When intermetallic BaAgPbGa2 (space group Imm2) is calculated with DFT (PBEsol) (remark: doubtful: it relaxed to a cell whose proportions differ from the given one's by over 8%), the energy of formation is -0.4 eV per atom.
We ran DFT (PBEsol) on Cr2CoGe (chromium cobalt germanide) (space group P4/mmm) and found that its energy of formation is 0.0 eV per atom.
When Pu2SOF2 (space group I222) is calculated with DFT (r2SCAN), the energy of formation is -3.3 eV per atom.
When FeGe2 (iron germanide) (space group P42/mnm) is calculated with DFT-LDA, the energy of formation is -0.2 eV per atom.